Simulation summary

- Au1 Ba1 Lu1 Te3 (space group Cmcm): optPBE-vdW CBM effective mass 0.61 m₀
- Bi1 F1 S1(11$\bar{2}$0) (space group P6$_{3}$mc), 6.0 Å film: N12 ionization potential (IP) 5.53 eV